| Compound | Space group | Case | Method | Remark | Result |
|---|---|---|---|---|---|
| tetragonal MnFe₂PdNi₂ | P4mm, tetragonal | - | PBEsol+SOC | - | DOS within ~0.2 eV of EF 0.848 states/eV per atom; largest local magnetic moment (spin contribution) 3.515 Bohr magnetons; maximum on-site orbital magnetic moment (absolute value) 0.067 Bohr magnetons |
| cubic Au₂CoSn | Fm3̄m, cubic | - | HSE | not the ground state; doubtful: it includes the strain energy of another functional's geometry | formation energy from the elements 0.0 eV/atom |
| monoclinic Ga₄AlBN₄Sb₂ | Cm, monoclinic | - | GGA-PBEsol | - | average volume per atom 14 A^3/atom |
| tetragonal Ta₄Ru₅Al | P4/mmm, tetragonal | - | GGA-PBEsol | - | DOS within ~0.2 eV of EF 0.762 states/eV per atom |
| BaSrBi4O12 | C2/m | -1.6% biaxial strain in the (001) plane | mBJ | doubtful | mh* (harmonic average over directions) 4.211 mₑ |
| MgHg5S2Te4 | P3m1 | +1.2% biaxial strain in the (0001) plane | PET-MAD-S 1.6+D3(BJ) (machine-learned potential) | - | energy difference ΔE with respect to the unstrained lattice 1.942 meV/atom; mean in-plane stress (negative in compression) 0.833 GPa |
| hexagonal GdScO₃ | P6₃/mmc, hexagonal | - | TPSSh | - | largest local magnetic moment (spin contribution) 6.727 Bohr magnetons |
| rhombohedral YCr₂AlO₆ | R3, rhombohedral | R3 order with 12% unlike pairs | r2SCAN+rVV10 | not the ground state | calculated band gap Eg 2.3 eV |
| CuBC4N4 | P-43m | +2% biaxial strain in the (110) plane | r²SCAN | - | energy difference ΔE with respect to the unstrained lattice 1.664 meV/atom; mean in-plane stress (negative in compression) 0.991 GPa |
| Rb2UO4 | I4/mmm | - | r2SCAN+D3(BJ) | - | ε(0) 11 |
| triclinic Mg₄ZnSSe₄ | P1, triclinic | -3% uniaxial strain along [001] | PET-MAD-S 1.6+D3(BJ) (machine-learned potential) | - | average volume per atom 24 A^3/atom |
| ZrV3N4 | Cmmm | - | MACE-MPA-0 (machine-learned potential) | - | lowest zone-center optical phonon frequency (negative if imaginary) -146.9 cm-1 |